{"compound": "BaFeSn2F8", "space_group": "P-1, no. 2", "method": "r2SCAN+U", "average spin moment per Fe atom including induced moments [μ_B]": 4}
{"compound": "La7Zn3N2", "space_group": "Cmmm, no. 65", "method": "r2SCAN", "real permittivity ε′ at 633 nm": -6.7, "imaginary part of the dielectric function at 633 nm": 18}